Simulation summary

compound, symmetry, case, theory, remark, result
AlCl3F(ads) → AlCl3(ads) + F(ads) on Al-terminated Al3Ta(110), -, -, r2SCAN+rVV10//rev-vdW-DF2, this method puts whole depositions too far uphill, ΔE of reaction with adsorbates at infinite separation 0.19 eV
α-quartz O2Si, "P3221, #154", "Si_i defect, M_tot = 0 μ_B at q = +4, M_tot = 1 μ_B at q = +3, metastable state at q = +4", HSE06, "one charge is never the lowest (negative U); an unsure charge correction; other motions may carry the capture; the carrier moves to other atoms on the way, and a lower barrier may exist; one vibration describes it poorly; such barriers missed their lab check, and real ones can be far lower", "activation barrier for capture of an electron at charge +4, Marcus model 1.17 eV"
isolated neutral Tl–Tl diatomic system, -, "zero of energy at infinitely separated atoms, lowest electronic state obtained", scalar-relativistic MP2, not checked against measurements, pair interaction energy at an interatomic distance of 0.9 Å 660.8 eV; pair interaction energy at an interatomic distance of 1 Å 417.7 eV; pair interaction energy at an interatomic distance of 1.1 Å 269.8 eV
pristine Ru(0001), -, "ordered monolayer of the phosphonic acid C6H7O3P (R-PO(OH)2 → RPO3* + H2, R = phenyl), 3.17 molecules/nm², 1 per cell", rev-vdW-DF2, this kind of calculation missed its lab check, "ML thickness (top atom of uncoated substrate to top atom of film, leaving out H) 7.1 angstrom"
layer of atomically adsorbed fluorine on the Si termination of ZrSi2(021) (axis convention c < a < b), -, A = 0.92 nm², harmonic free energies on rev-vdW-DF2, "not checked against measurements; rough, and ignores reactions; a lower bound, as no denser layer was counted", "equilibrium θ under F2 (10 Pa, 200 °C) 18.6 per nm²; equilibrium θ under F2 (10 Pa, 300 °C) 18.6 per nm²; equilibrium θ under F2 (10 Pa, 400 °C) 18.6 per nm²"
otherwise H-covered Si(001)-2×1, -, "reaction P(SiH3)3(g) → P(SiH3)2* + SiH3* (dissociative adsorption) at the two atoms of one dimer (bare Si and bare Si), 2.36 nm² cell", transition-state theory on HSE06-D3(BJ)//r2SCAN+rVV10 with a ωB97M-V cluster correction, r2SCAN+rVV10 missed its lab check on barriers, "log rate (base 10, s⁻¹ per free site) with the gas at 1 Torr as the initial state, at 1000 °C 4.4; log₁₀ of the first-order rate constant for reaction from the adsorbed state, in s⁻¹, at 400 °C 9.4; log₁₀ of the first-order rate constant for reaction from the adsorbed state, in s⁻¹, at 600 °C 10.2; log₁₀ of the first-order rate constant for reaction from the adsorbed state, in s⁻¹, at 800 °C 10.7; log₁₀ of the first-order rate constant for reaction from the adsorbed state, in s⁻¹, at 1000 °C 11.0"
bare W(110) surface, -, "reaction Hf(OtBu)4 → Hf(OtBu)3* + OtBu* (Hf(OtBu)4 = tetrakis(tert-butoxo)hafnium) at a full inhibitor layer of butanethiol (bound by BuSH → C4H9* + S* + ½ H2; 2.7 per nm²), less one molecule per cell,, supercell area of 1.48 nm²", r2SCAN+rVV10, "not checked against measurements; the inhibitors move aside, over an unknown barrier", energy change of reaction from isolated reactants to adsorbed products -0.44 eV
wurtzite AlN co-doped with Mg (25% of cation sites) and Ta (12.5% of cation sites), -, "film orientation (0001), +3% biaxial strain, single quasi-random Al30Mg12Ta6N48 supercell, lowest unconstrained path located for switching 48 formula units", r²SCAN, not checked against measurements, "energy barrier to polarisation reversal, ΔEb 46.7 meV per formula unit"
gaseous bis(1-dimethylamino-2-methyl-2-propoxo)nickel (Ni(dmamp)2), -, "Ni atom (bonded to 2 O and 2 N), isolated molecule", PBEsol ΔSCF on r2SCAN+rVV10 geometries, "its lab check passed, but lacked some of these elements; functionals disagree widely; less sure for a transition metal in a compound", Ni 2p3/2 binding energy shift relative to Ni bonded to 4 C in gas-phase Ni(CO)4 -3.12 eV
clean InP(110), -, "reaction Si2H6(g) → SiH3* + SiH3* (dissociative adsorption; SiH3 goes to the In atom and SiH3 to the P atom) at two top atoms that surface each other across a trough (bare In and bare P), 1.47 nm² cell", HSE06-D3(BJ)//r2SCAN+rVV10, "its k-points omit Γ, so the gap may be too wide", computed HOMO–LUMO gap of the thin slab before reaction (including surface states) 2.37 eV; vacuum-referenced highest occupied level of the unreacted slab -5.83 eV; position of the initial slab's lowest empty electronic state relative to E_vac -3.46 eV; computed E_LUMO − E_HOMO of the thin slab in the TS configuration (surface states counted) 2.32 eV; computed thin-slab band gap including surface states with the products adsorbed 2.27 eV
RhCl(CO) on the (211) surface of rhodium precovered with 5.6 CO species per nm², -, A = 1.07 nm², r2SCAN+rVV10//rev-vdW-DF2, the same calculation in rev-vdW-DF2 missed its lab check on clean surfaces; an adsorbed state may be short-lived; the slab's lower magnetic state isn't used, "ΔEf (vs. Rh(s), CH4(g), H2O(g), HCl(g), H2(g)) 0.19 eV; adsorption energy penalty vs. the clean surface (positive = weaker binding) 0.73 eV"
orthorhombic Nb2P5, "Pnma, #62", -, rev-vdW-DF2, -, V/N 16.0 Å³/atom
m-O2Zr, -, "Al_Zr defect, charge 0, spin 1/2, about C1 symmetry, nucleus: Al with 6 O at 1.86 to 2.11 Å, part of the defect, 2.11 Å from the atom with the most spin", r2SCAN on HSE06 geometries, "a lower, rearranged state exists; the isotropic part lacks core polarization", ²⁷Al isotropic hyperfine coupling constant -15.7 MHz; ²⁷Al dipolar hyperfine coupling b (A∥ = a_iso + 2b) 0.70 MHz
"Si0.5Ge0.5(100)-(2×1), with one Cl on each dimer atom", -, "etch step Cl2(g) → Cl (held as an anion, near the surface but with no covalent bond to it) + Cl (on the site's own Si and its neighbour Ge), with the surface's Si-Ge parted (the first reaction of Cl2 near the Si-Ge back bond of (*Ge)(*GeCl)(*Si)SiCl), cell area 1.22 nm²", r2SCAN+rVV10, one random arrangement of the alloy, "r‡(Cl-Cl), bond cleaved in the reaction 2.12 angstrom; ω_imag at the TS, lower bound on its absolute value 82 cm⁻¹"
TS geometry for migration of atomic nitrogen into the IrSi(011) surface terminated by Si, -, "axes b < a < c, 1.3 N atoms/nm², between its most stable site up to 2.15 Å deep and that 2.15 to 4.3 Å deep", rev-vdW-DF2, "a whole plane shifted sideways, so it may depend on the slab's size", "N vibrational frequency (lower of two transverse modes, frozen lattice) 489 cm⁻¹; larger of the two nitrogen normal-mode frequencies transverse to the reaction path with the host immobilized 873 cm⁻¹"
the gas-phase ion-pair formation e⁻ + Ta(NtBu)(NEtMe)2 → Ta(NtBu)(NEtMe)⁻ + NEtMe⁺ (rearranged) + e⁻, -, -, B2GP-PLYP-D3(BJ)//ωB97X-D3(BJ), not checked against measurements, minimum energy thermochemically required for the reaction at 0 K 8.62 eV
aqueous reaction between the OH⁻ anion and Si(OH)2F-F that breaks the Si–F bond, -, "3 additional explicit H₂O, etchant at 1 mol L⁻¹, associative reaction path", LC-ωPBE-D3(BJ)/SMD//B3LYP-D4, this method missed its lab check; the change with temperature is unreliable, base-10 logarithm of the per-bond Eyring rate in s⁻¹ at 80 °C and an etchant concentration of 1 mol L⁻¹ 4.4
cubic Cu, "Fm-3m, #225", "S hopping between interstitial positions, H2S and H2 partial pressures of 1 bar each, dilute-solution approximation, compound formation neglected", r2SCAN + harmonic transition-state theory, "not checked against measurements; the small cell strains the saddle, raising its energy", log₁₀ of the permeability Φ (atoms m⁻¹ s⁻¹) at 100 °C -26.9; log₁₀ of the permeability Φ (atoms m⁻¹ s⁻¹) at 400 °C -5.8; log₁₀ of the permeability Φ (atoms m⁻¹ s⁻¹) at 800 °C 4.1
tetragonal polymorph of HfO2 (P42/nmc) with titanium replacing 6.25% of the host cations, -, "coherent with the (001) plane of the polar phase at -2% biaxial strain, in its own most stable orientation, one SQS supercell (Hf30Ti2O64)", r2SCAN+rVV10, "this method missed its lab check; the tetragonal cell is distorted, and is tetragonal only on average", "tr(ε^S)/3 (static, relative) 28.4; static dielectric constant ε33 along the film normal (fixed strain, 4-fold axis along the normal) 18.3; lowest principal static κ at fixed strain 18.2; middle eigenvalue of the static dielectric tensor at fixed strain 30.2; maximum principal value of the clamped static dielectric tensor (constant strain) 36.8"
gaseous Ga(vinyl)3, -, name: trivinylgallium, r2SCAN-D4//ωB97X-D3(BJ), not checked against measurements, IP_vert 9.09 eV; IP_ad 8.42 eV; EA (adiabatic) 0.51 eV; first VDE of the corresponding monoanion 0.98 eV
gaseous Se(SiMe3), -, name: (trimethylsilyl)selenium, binary-encounter-Bethe (BEB) theory on Hartree-Fock orbitals with an ωB97M-V threshold, not checked against measurements, total cross section for ionization by electron impact at 10 eV 0.238 Å²; total cross section for ionization by electron impact at 12 eV 0.939 Å²; total cross section for ionization by electron impact at 15 eV 2.67 Å²; total cross section for ionization by electron impact at 20 eV 6.52 Å²; total cross section for ionization by electron impact at 30 eV 11.6 Å²; total cross section for ionization by electron impact at 50 eV 15.4 Å²
the gas-phase reaction Sn(OtBu)4 → Sn(OH)(OtBu)3 + Me2C=CH2, -, -, r2SCAN-D4//PBE0-D3(BJ), not checked against measurements, "enthalpy of activation, ΔH‡, at T = 298 K for one step 211.1 kJ mol⁻¹"
cubic CoSi2, "Fm-3m, #225", "randomly distributed P_Si substitutional defects, defect-to-lattice-site ratio 12.1:100, corresponding to 18% of the silicon positions", PBEsol, -, smallest nearest-neighbour separation between phosphorus atoms 2.65 angstrom; closest P···Co contact 2.19 angstrom; closest P···Si contact 2.57 angstrom; smallest nearest-neighbour separation between cobalt atoms 3.50 angstrom; closest Co···Si contact 2.26 angstrom; smallest nearest-neighbour separation between silicon atoms 2.56 angstrom
"hydroxylated monoclinic HfO2(-111) surface with terminal and bridging OH densities of 2.3 and 2.3 nm⁻², respectively", -, "reaction O-Hf(C5H5)(NMe2)2* + H2O → O-Hf(C5H5)(NMe2)(OH)* + HNMe2 (co-reactant's ligand exchange; following O-H* + HfCp(NMe2)3 → O-Hf(C5H5)(NMe2)2* + HNMe2; the grafted Hf is bonded to two O of the surface), surface supercell of 1.31 nm²", r2SCAN+rVV10, this method missed its lab check on barriers; a higher saddle may lie on the way; the barrier may be largely the molecule's release from another site, activation barrier relative to the adsorbed state 2.09 eV; ETS − E(separated reactants) 0.73 eV; reverse barrier height with respect to the products in their adsorbed state 0.86 eV